- cubic AcAs (Fm$\bar{3}$m, #225): DFT (r2SCAN) magnetization M 0.00 μ_B/atom